Calculated properties

When zincblende stannous sulfide is calculated with PBEsol, the density is 3.784 g/cc, the mean NN distance is 2.780 Å, the lattice constant a is 6.420 Å and the minimum distance from Sn to any other atom is 2.780 Å. In the lab, SnS (orthorhombic, Pnma) shows a density of 5.08 g/cm³.
We ran PBE on C2Co3Hf (P6/mmm, no. 191) and found that its density is 10.73 g/cc, its mean NN distance is 2.144 Å, its lattice constant a is 4.816 Å, its c is 2.922 Å and its ⟨d⟩ from the C site to its 6 NNs is 2.017 Å.